First-principles data

a-SiO2 (4.1 OH/nm²), reaction O-H* + Hf(OiPr)4 → O-Hf(OiPr)3* + iPrOH (Hf(OiPr)4 = tetraisopropoxohafnium) at a full inhibitor layer of acetic acid (bound by AcOH + OH* → C2H3O2* + H2O; 3.4 per nm²), less one molecule per cell,, 1.45 nm² cell, gas at 10 Pa by transition-state theory on HSE06-D3(BJ)//r2SCAN+rVV10 (remark: not checked against measurements; an unconfirmed saddle; one patch of a glass that a learned potential made; the separated products may be too high; the slab has a lower form; with estimated vibrations) → log10 of the net rate per site in s⁻¹, ignoring competing reactions (150 °C) 4.1, log10 of the net rate per site in s⁻¹, ignoring competing reactions (250 °C) 4.0, log10 of the net rate per site in s⁻¹, ignoring competing reactions (350 °C) 3.4
N on O's site in amorphous InGaZnO4 (cooled at 270 K/ps), at an O site originally bonded to Ga at 1.84 Å, Zn at 2.05 Å, In at 2.14 Å, Zn at 2.18 Å by DFT-HSE06 (remark: a learned potential made the glass; not checked against measurements, and a related check on crystals missed; one site in one model) → reaction energy of filling the O vacancy (negative if favourable) (from ½N2, charge 0 when empty and -1 when filled, Fermi level at the conduction band minimum) -0.18 eV, reaction energy of filling the O vacancy (negative if favourable) (from ½N2, charge +2 when empty and -1 when filled, Fermi level at the conduction band minimum) -1.37 eV